Simulation summary

We ran a learned potential, in random cells that it relaxed and DFT didn't on Cu3AsSe2S2 (C2, #5) (pair: S Se) and found that its ordering energy ΔE_ord from a machine-learned interatomic potential, in cells optimised with that potential and not with DFT is 3 meV atom⁻¹.

We ran r²SCAN on SrIr4Ge2 (P42/mnm) and found that its cell volume per atom is 17.0 Å³/atom.

We ran r²SCAN+rVV10 on ZnMg2Sc2 (I4/mmm, #139) and found that its magnetic moment per atom is 0.00 μB/atom.

When Ca4ZrN4 (P-1) is calculated with r²SCAN, the phonon thermal conductivity κ_ph in the direction where it is highest, from the Boltzmann equation with r2SCAN at 300 K is 7.74 W/mK.

We ran r²SCANh on NbBa2Li3N4 (C2/c, #15) and found that its ion-clamped dielectric constant is 5.27, its lowest Γ-point optical vibrational wavenumber is 50 1/cm and its wavenumber of the highest vibrational mode at the Brillouin zone center with TO–LO splitting is 830 1/cm.

We ran r²SCAN on the GaGd3O6(131) surface (Cmc2_1, #36) and found that its γ_surf is 1.32 J/m^2.

We ran r²SCAN+U on the NiGdO2(11-1) surface (C2/m, #12) and found that its γ_surf is 0.75 J/m^2.

When AlIn2As3 (Imm2, #44) is calculated with r²SCAN+rVV10, the cell volume per atom is 26.1 Å³/atom.

We ran r²SCAN+U+rVV10, with HSE06's ε∞ on Fe7Ge5O18 (P1, #1) and found that its piezoelectric voltage coefficient g_33 along the direction of its maximum is 36.4 mV m/N, its maximum electromechanical coupling coefficient k_t² is 1.2 %, its k²_max (thickness-shear mode) is 2.0 % and its maximum energy harvesting figure of merit e31,f²/ε is 4.9 GPa.

When Ba2Pd (Pnma) is calculated with PBEsol, the calculated E_gap is 0.00 eV.

We ran r²SCAN+rVV10 on Ge8Se7S (P-1) and found that its static ε_r is 18.9.

When rock-salt barium polonide is calculated with DD-RSH-CAM with spin-orbit coupling, the calculated E_gap is 1.60 eV.